First-principles data

The (100) surface of tetragonal MgSc2Ga2 (P4/mbm) (10.9 Å thin film) was studied in MACE-MPA-0 (machine-learned potential), where its surface energy equals 1.4 J/m2. The (101) surface of θ-Al2Cu (9.5 Å thin film) was studied in DFT (LDA) (remark: doubtful: it includes the strain energy of another functional's geometry), where its surface energy equals 1.4 J/m2. Within DFT-r2SCAN, the (11-20) surface of rhombohedral In2Ga2AlP5 (R3m) (4.0 Å thin film) is found to have a surface energy of 0.6 J/m2. Within DFT (LDA), the (10-10) surface of Be2Cr (P63/mmc) (10.9 Å film) (remark: doubtful: it includes the strain energy of another functional's geometry) is found to have a surface energy of 3.7 J/m2.